Simulation summary

| Formula | Space group | Theory | Crystal density [g/cm3] | experimental value |
|---|---|---|---|---|
| Ti4NbN2 (titanium niobium nitride) | R-3m, No. 166 | DFT-r2SCAN | 5.58 | - |
| iron(II) titanate (FeTiO3) | P1, No. 1 | r²SCAN+U | 4.74 | FeTiO3 (ilmenite, R-3): density = 4.7 g/cm³ |